First-principles data

With r2SCAN meta-GGA, we obtain for the (110) surface of BaSrSi4 (C2221) (6.7 Å film) a surface energy σ of 0.91 J m⁻². Calculations on the (0001) face of Ru3Ga (No. 194) (4.3 Å thick layer) with DFT (PBE) yield a work function of 4.79 eV. With optB88-vdW, we obtain for HfGeZrTiO8 (No. 6) an electron effective mass m* of 0.93 m0. With DFT-LDA, we obtain for a neutral Ti-on-Hf antisite in HfTiS2Se2 (P2/m) (24-atom cell) an average DOS within approximately ±0.4 eV of the Fermi level of 0.223 states/eV per atom. With DFT (PBE), we obtain for CdScInO4 (R3m) a length of lattice vector a of 3.488 Å and a lattice parameter c of 28.19 Å. With DFT-LDA, we obtain for the (010) face of GeCSi6 (No. 8) (3.7 Å thick layer) a valence band maximum below the vacuum level of 5.12 eV. Calculations on a neutral Al vacancy (site 3 of 3) in MgAl2 (Cmmm) (36-atom cell, Mg-rich) with DFT (PBEsol) (remark: doubtful: it includes the strain energy of another functional's geometry) yield a ΔE_f of 0.83 eV. With HSE06@PBE, we obtain for TaNbO5 (No. 31) a theoretical minimum direct band gap of 4.694 eV.